Computed values

formula	symmetry	functional	enthalpy of formation [eV per atom]
AuRhSe2	R-3m	DFT-r2SCAN	-0.38
WPt	Pmma	MACE-MPA-0 (machine-learned potential)	-0.22